{"compound": "non-crystalline B20Co73Ge7", "method": "r2SCAN", "remark": "a learned potential made the glass", "material density [g/cm³]": 8.337, "average number of nearest neighbors per atom": 12.0, "average nearest-neighbor bond length [Å]": 2.414, "formation energy per atom (E_form) [eV/atom]": 0.0327}
{"compound": "B0.43Y0.33Si0.24O1.62 glass", "method": "r²SCAN+rVV10", "remark": "a learned potential made the glass", "material density [g/cm³]": 3.388, "Young's modulus [GPa]": 73.5, "mean cationic coordination number ⟨CN⟩": 4.58, "average nearest-neighbor bond length [Å]": 1.912, "formation energy per atom (E_form) [eV/atom]": -3.11}
{"compound": "Ge0.5Pb0.37Hf0.13O1.63 glass", "method": "r²SCAN+rVV10", "remark": "a learned potential made the glass", "material density [g/cm³]": 6.412, "Young's modulus [GPa]": 44.7, "mean cationic coordination number ⟨CN⟩": 4.82, "average nearest-neighbor bond length [Å]": 2.119, "formation energy per atom (E_form) [eV/atom]": -1.93}
{"compound": "Sb5Se40Si6Te49 glass", "method": "r²SCAN+rVV10", "remark": "a learned potential made the glass", "material density [g/cm³]": 5.042, "Young's modulus [GPa]": 16.3, "average number of nearest neighbors per atom": 2.32, "average nearest-neighbor bond length [Å]": 2.610, "formation energy per atom (E_form) [eV/atom]": -0.0181}
{"compound": "Ga8Ge29Si21Te42 glass", "method": "r²SCAN+rVV10", "remark": "a learned potential made the glass", "material density [g/cm³]": 4.827, "Young's modulus [GPa]": 36.7, "average number of nearest neighbors per atom": 3.24, "average nearest-neighbor bond length [Å]": 2.567, "formation energy per atom (E_form) [eV/atom]": 0.0414}
{"compound": "As6Ge10In20Se64 glass", "method": "r²SCAN+rVV10", "remark": "a learned potential made the glass", "material density [g/cm³]": 4.942, "Young's modulus [GPa]": 24.4, "average number of nearest neighbors per atom": 3.09, "average nearest-neighbor bond length [Å]": 2.565, "formation energy per atom (E_form) [eV/atom]": -0.348}
{"compound": "amorphous Ge19As14S67", "method": "a learned potential", "mass density ρm [g/cm³]": 2.549, "number density [atoms/nm³]": 33.53, "average number of nearest neighbors per atom": 2.526}
{"compound": "non-crystalline Al18Cu71Ti11", "method": "r2SCAN", "remark": "a learned potential made the glass", "material density [g/cm³]": 7.168, "average nearest-neighbor bond length [Å]": 2.616, "formation energy per atom (E_form) [eV/atom]": -0.0793}
{"compound": "amorphous Zr60Bi40 oxide", "method": "r²SCAN+rVV10", "remark": "a learned potential made the glass", "material density [g/cm³]": 6.853, "Young's modulus [GPa]": 87.7, "mean cationic coordination number ⟨CN⟩": 5.98, "average nearest-neighbor bond length [Å]": 2.192, "formation energy per atom (E_form) [eV/atom]": -2.80}
{"compound": "amorphous Si59.5Al40.5 oxynitride with 22% N", "method": "a learned potential", "mass density ρm [g/cm³]": 2.677, "number density [atoms/nm³]": 79.91, "mean cationic coordination number": 4.106}
{"compound": "non-crystalline Fe0.5Ni0.25P0.25", "method": "r2SCAN", "remark": "a learned potential made the glass", "material density [g/cm³]": 7.240, "average number of nearest neighbors per atom": 11.8, "average nearest-neighbor bond length [Å]": 2.527, "formation energy per atom (E_form) [eV/atom]": -0.206}
{"compound": "Zr0.5Bi0.4Ti0.1O1.8 glass", "method": "r²SCAN+rVV10", "remark": "a learned potential made the glass", "material density [g/cm³]": 6.806, "Young's modulus [GPa]": 92.9, "mean cationic coordination number ⟨CN⟩": 5.93, "average nearest-neighbor bond length [Å]": 2.180, "formation energy per atom (E_form) [eV/atom]": -2.78}
{"compound": "Ge30P10Se42Te18 glass", "method": "r²SCAN+rVV10", "remark": "a learned potential made the glass", "material density [g/cm³]": 4.562, "Young's modulus [GPa]": 23.4, "average number of nearest neighbors per atom": 2.71, "average nearest-neighbor bond length [Å]": 2.448, "formation energy per atom (E_form) [eV/atom]": -0.0786}
{"compound": "Si0.435Al0.405Y0.16O1.718 glass", "method": "a learned potential", "mass density ρm [g/cm³]": 2.966, "number density [atoms/nm³]": 74.84, "mean cationic coordination number": 4.505}
{"compound": "non-crystalline B18Fe77Ni5", "method": "r2SCAN", "remark": "a learned potential made the glass", "material density [g/cm³]": 7.436, "average number of nearest neighbors per atom": 12.3, "average nearest-neighbor bond length [Å]": 2.479, "formation energy per atom (E_form) [eV/atom]": 0.0335}
{"compound": "amorphous Ge18S67.2Te14.8", "method": "a learned potential", "mass density ρm [g/cm³]": 2.972, "number density [atoms/nm³]": 33.48, "average number of nearest neighbors per atom": 2.378}